Calculated properties

At the PBEsol on HSE06 geometries level, strontium substituting for gallium in beta-Ga₂O₃ in C2/m (charge +2, spin 3/2, on the Ga site with 6 O at a mean 2.00 Å, about Cs symmetry, nucleus: Ga with 4 O at 1.83 to 1.92 Å, 4.67 Å from the atom with the most spin, mean of 2 alike) (remark: a lower, rearranged state exists; a state with opposed spins is lower; the ground state is unsure; the sign means little, as η is near 1) shows a nuclear quadrupole coupling constant (NQCC) of gallium-69 of 23.5 MHz.

According to hybrid DFT (HSE06), a nitrogen interstitial paired with phosphorus substituting for nitrogen in wurtzite GaN in P6₃mc (charge 0, spin 1/2, about Cs symmetry, nucleus: Ga with 3 N at 1.92 to 1.97 Å and 1 P at 2.18 Å, 2.18 Å from the atom with the most spin) has a nuclear quadrupole coupling constant (NQCC) of gallium-69 of 17.7 MHz, an asymmetry parameter η of 0.18, a local spin population from Voronoi analysis of 0.013 electrons, a l = 0 projected spin population in the atom's PAW sphere of -0.004 electrons, a spin-up minus spin-down p occupation in the atom's PAW sphere of -0.010 electrons and a d-projected spin magnetization within the atom's PAW sphere of 0.009 electrons.